DFT results

r2SCAN+rVV10 predicts that an F atom (bonded to 2 Al of the surface) of reacted ClF3 (split into Cl (on Al and Ni) and 3 × F (on Al)) on clean (110)-oriented NiAl surface (coverage 1.08 per nm²) (remark: other products may be lower) has a d_min(F_ads–Al_surf) of 1.84 Å, a distance from F to the farthest surface Al atom bonded to it of 1.85 Å and a vertical distance above the highest heavy atom of the adsorbate-free surface of 1.8 Å. r2SCAN-D4/SMD//B3LYP-D4 predicts that the aqueous cleavage of the Si-Cl bond of Si(OSiH3)2(OH)-Cl (a cluster model of SiO2 with leftover Cl) by water (3 further explicit waters, in pure water, an alternative to the lowest path found, direct path with no adduct) (remark: this method missed its lab check) has a free energy of activation ΔG_act (25 °C, max. rise from reactants or any prior minimum) of 45.4 kJ mol⁻¹.